Computed values

The (0001) face of Ag2RhMg6 (P-3m1, #164) (8.7 Å slab) was studied in vdW-DF (remark: doubtful), where its density of states within about 0.2 eV of the Fermi level equals 0.474 states/eV per atom.
Zn3Be2SSe4 (Cm, #8) was studied in HSE, where its volume equals 19.9 Å³ per atom.
Te substituting for Cl in KAuCl2 (P63/mmc) (1 in 16) was studied in GGA-PBEsol, where its net spin moment of the cell equals 1.003 μB and its largest spin moment on one atom equals 0.378 μB.
Within AK13, Mg5SSe4 (I-4, #82) is found to have a mean electron mass of 0.33 electron masses.
The (100) face of ZnPt5Sc2 (Pbam, #55) (5.6 Å slab) was studied in r²SCAN, where its work function equals 3.88 eV.
Within r2SCAN+SOC, the P(As) defect in skutterudite IrAs3 (1 in every 24 substituted) is found to have a substitution energy of -0.18 eV.
The V(Ni)⁰ defect in GaNiFe6N2 (Fm-3m, #225) (40 atoms per supercell, pure elements as reference) was studied in GGA-PBEsol, where its defect formation energy equals 1.08 eV.
Within HSE, SnAuMg2 (P4/mmm, #123) is found to have a mean Fermi velocity of 10.64 10⁵ m/s.
Within BEEF-vdW, the (100) face of Au2Zr (I4/mmm, #139) (5.3 Å slab) (remark: doubtful: it includes the strain energy of another functional's geometry) is found to have a surface energy of 1.69 J/m².
Within HSE12s, Pu4SbP3 (Pm-3m, #221) is found to have a calculated band gap of 0.00 eV.
Hf5Se4 (I4/m, #87) was studied in HSE, where its density of states within about 0.4 eV of the Fermi level equals 0.362 states/eV per atom.
Within HSE, a 2D slab of PtSe2 (R-3m, #166) (N = 2 layers) is found to have a calculated smallest direct gap of 1.771 eV.
Within GGA-PBEsol, the (100) surface of LaZnRhGe2 (I-4m2) (8.3 Å film) is found to have a surface energy of 1.32 J/m².
Within PET-OMat-S (machine-learned potential), AuCu2Mg4Ge (C2/m, #12) is found to have an energy of mixing from Mg4Au3Ge and Mg4Cu3Ge in the R-3m structure of -8.830 meV/atom.
The (101) face of PdMg2 (I4/mcm, #140) (4.2 Å slab) was studied in GGA-PBEsol (remark: doubtful), where its density of states within about 0.2 eV of the Fermi level equals 0.450 states/eV per atom.
Within HSE, the Ca(La) defect in TaLaSr2O6 (P21/c, #14) (1 in every 4 substituted) is found to have a calculated widest gap near the Fermi level of 4.952 eV, a calculated gap between filled and empty levels of 0.159 eV, a net spin moment of the cell of 1 μB and a largest spin moment on one atom of 0.252 μB.
Al2ZnO4 spinel (Fd-3m, #227) was studied in r2SCAN+D3(BJ) (remark: doubtful: it includes the strain energy of another functional's geometry), where its energy of formation equals -2.98 eV per atom. When it is measured, the formation enthalpy is -493.6 kcal/mol (gahnite, 298 K).
The (110) face of CoMnO4 (Imma, #74) (4.0 Å slab) was studied in r2SCAN+rVV10 (remark: doubtful: the run may have ended in a false, metastable or unconverged electronic or spin state), where its ionization potential equals 6.33 eV.
Within GGA-PBEsol, the V(Sr)⁰ defect in Pb2SrO2Cl2 (C2/m, #12) (calculated in a cell of 28 atoms) is found to have a net spin moment of the cell of 2 μB and a largest spin moment on one atom of 0.244 μB.
The V(In)⁰ defect (site 3 of 7) in AlIn7N8 (P3m1, #156) (calculated in a cell of 48 atoms) was studied in r²SCAN, where its calculated gap between filled and empty levels equals 0.144 eV.
The Ni(Ga) defect in chalcopyrite GaCuSe2 (1 in every 10 substituted) was studied in r2SCAN+rVV10 (remark: doubtful: the moment doesn't fit the electron count, so bands are partly filled on this k-mesh), where its net spin moment of the cell equals 2.87 μB and its largest spin moment on one atom equals 1.296 μB.
The In(Al)⁰ defect (next to 4 As) in Al4In4P3As5 (Cm, #8) (32 atoms per supercell, pure elements as reference) was studied in vdW-DF2 (remark: doubtful: it includes the strain energy of another functional's geometry), where its defect formation energy equals 1.72 eV.
Al4CuAg2Ir (P3m1, #156) was studied in HSE, where its calculated band gap equals 0.00 eV.
Within GGA-PBEsol, Cu3Au2Pt2 (P-1, #2) (remark: doubtful: it relaxed to a cell whose proportions differ from the given one's by over 8%) is found to have a lowest optical phonon at the zone centre (negative if imaginary) of 68.86 cm⁻¹.